Computed values

At the rVV10 level, C₆H₆IP [No. 11] (remark: without LO-TO splitting) shows a highest optical phonon frequency at Γ of 3078 cm-1. According to PBEsol, Zr2Pd2InBi [I-42d] (remark: without LO-TO splitting) has a highest optical phonon frequency at Γ of 201 cm-1.